GeCSi2O8 in C2; optB86b-vdW (remark: doubtful: it includes the strain energy of another functional's geometry); energy of mixing from GeSiO4 and CSiO4 in the C2221 structure 21.93 meV/atom